Computed values

With HSE06, we obtain for FeRuRh4 (Pmmm) a calculated band gap of 0.00 eV.
Calculations on KGdThTe6 (Amm2) with r2SCAN+rVV10 yield an electrons per atom (filled shells, Th 5f) of 0.6, a band centre from the valence band top (filled shells, Th 5f) of -1.38 eV, an electrons per atom (filled shells, Te 5s) of 1.8, a band centre from the valence band top (filled shells, Te 5s) of -10.61 eV, an electrons per atom (filled shells, Te 5p) of 4.4 and a band centre from the valence band top (filled shells, Te 5p) of -2.18 eV.
Calculations on La2ScRh4Sb3 (P-4m2) with r²SCAN yield an elastic constant (C11) of 159 GPa, an elastic constant (C12) of 72.4 GPa, an elastic constant (C13) of 113 GPa, an elastic constant (C33) of 154 GPa, an elastic constant (C44) of 26.0 GPa and an elastic constant (C66) of 36.1 GPa.
With r²SCAN, we obtain for Cr4ZnGaC2 (P-6m2) a unscreened plasma energy of free electrons of 2.40 eV, a least unscreened plasma energy over polarisations of 1.00 eV, a lowest plasmon of 13.59 eV, a plasmonic quality −ε1/ε2 at 633 nm of 0.08, a sunlight absorbed by an opaque piece of 45 % and a daylight through a 10 nm film of 26 %.
Calculations on pyrochlore lutetium stannate with GW (G₀W₀@r2SCAN) yield a calculated band gap of 5.00 eV.
Calculations on Ba2MgGa3 (Imm2) with r²SCAN yield a nearest neighbours (Ga–Ga) of 2.56 Å, a nearest neighbours (Mg–Ga) of 2.85 Å and a nearest neighbours (Ba–Ga) of 3.54 Å.
Calculations on Sr6PdBi2 (P-62m) with r2SCAN+rVV10 yield a volume of 36.7 Å³ per atom.
With r2SCAN+rVV10, we obtain for Ca2GeS4 (Pnma) a hole mass (along b) of 1.0 m_e, a hole mass (along c) of 3.3 m_e and a hole mass (along a) of 4.6 m_e.